Simulation summary

When V2Sn3S8Se2 in P3m1 is calculated with r²SCAN, the density of states within about 0.4 eV of the Fermi level is 0.406 states/eV per atom, the spin polarisation near the Fermi level is 76.47 % and the largest spin moment on one atom is 1.416 μB.
When ordered Sn₀.₇₅Ge₀.₂₅S in Cm, #8 is calculated with LDA, the mean electron effective mass is 0.29 electron masses.
We ran PBEsol on cubic SrTiO₃ in Pm3̄m, #221 (under +2.25% shear between [110] and [001]) and found that its mean distance to the nearest neighbour is 2.105 Å, its shortest distance from Sr to its first shell of neighbours is 2.733 Å and its longest distance from Sr to its first shell of neighbours is 2.777 Å.
We ran LDA on orthorhombic AgF₂ and found that its density of states within about 0.4 eV of the Fermi level is 0.663 states/eV per atom.